{"formula": "In3PAs2", "sg": "I-4m2", "xc": "MN15", "atomic volume [Å³/atom]": 26.8}
{"formula": "ordered Ge0.75Si0.25C", "sg": "P-6m2", "xc": "LDA", "effective mass of electrons [mₑ]": 0.34}